{"formula": "FeScSe3", "sg": "P21/m", "xc": "r2SCAN+rVV10", "calculated energy band gap [eV]": 0.31}
{"formula": "Ca4SiO2", "sg": "P2/m", "xc": "r2SCAN", "average volume per atom [Å3/atom]": 18.8}
{"formula": "Cs4Li2Cu5GaF24", "sg": "P2/m", "xc": "r2SCAN+U", "E_f [eV atom⁻¹]": -2.32}
{"formula": "FeScGeSe5", "sg": "P21/m", "xc": "r2SCAN+rVV10", "E_f [eV atom⁻¹]": -0.79}
{"formula": "ZnInSbPo", "sg": "R3m", "xc": "r2SCAN+rVV10", "D_calc [g/cm³]": 6.48, "decomposition energy (negative if stable) [meV atom⁻¹]": 54, "energy of cohesion [eV atom⁻¹]": 2.57, "total density of states (TDOS) at E_F [per eV per atom]": 0.02}
{"formula": "Sb2Si3S6", "sg": "I-43m", "xc": "r2SCAN+rVV10", "E_f [eV atom⁻¹]": -0.51}
{"formula": "Pt3Si (112)", "sg": "I4/mcm", "xc": "r2SCAN", "work function φ [eV]": 5.16}
{"formula": "YFe2B2", "sg": "I4/mmm", "case": "double counting: fixed, bands: r2scan, kelvin: 600", "xc": "r2SCAN+DMFT at 600 K with a fixed double counting", "magnetic-ion PDOS normalized to the total DOS at the poorer DMFT gap edge (0 when the gap is absent or determined by a wide band) [%]": 0.00}